* SbI3Cl8 [P-1], +1% uniaxial strain along [100]: PBE+D3(BJ) (remark: doubtful) mean high-frequency relative permittivity 4.502, long-wavelength refractive index n_∞ averaged over polarisation directions 2.122
* Pb₂KCsBr₆ [P4/mmm]: DFT (PBEsol) ρ 4.373 g/cm3, average nearest-neighbour interatomic distance 3.170 Å, unit-cell parameter a 5.870 Å, unit-cell edge length c 11.74 Å, mean K-site bond distance (CN = 12) 4.114 Å
* GaTlPAs [Pmm2], +1.5% (001) biaxial strain, out-of-plane dimension fixed: DFT (PBEsol) lowest zone-centre optic mode frequency (negative when imaginary) 49.80 cm^-1
* ordered CrI₀.₅Br₂.₅, 2D form, biaxially strained in plane by +2%: HSEsol (remark: doubtful) conduction band minimum below the vacuum level 4.6 eV
* PtTi₄Si₃ [Pm], +3% uniaxial deformation along [001]: DFT (PBE) mean atomic volume 16 Å3/atom
* AlInO₃ [R3̄c]: DFT (PBE) electron effective mass m* 0.28 mₑ
* AuInSb₂ [P4̄m2]: SCAN mean density of states in a window of roughly ±0.2 eV centred on E_F 0.471 states/eV per atom, average Fermi velocity 7.217 10⁵ m/s
* NbTiSr₂O₆ [P4/mmm], -0.8% uniaxial deformation along [001]: MACE-MPA-0 (machine-learned potential) mean atomic volume 13 Å3/atom
* Cu₂AlCo [P4mm], lattice fixed to that of CoNiCu₂: RPBE magnetization M 0.2 μ_B/atom
* K₄PI [R3̄m]: DFT (PBEsol) lowest zone-centre optic mode frequency (negative when imaginary) 42.52 cm^-1
* cubic perovskite CdCsF₃, -0.8% (001) biaxial strain: DFT (LDA) (remark: doubtful) reciprocal of the direction-averaged inverse hole effective mass 0.953 mₑ
* Sn₆SSe₃Te₂ [Pm], lattice fixed to that of Pb₆SSe₃Te₂: HSE06@PBE calculated bandgap 0.4 eV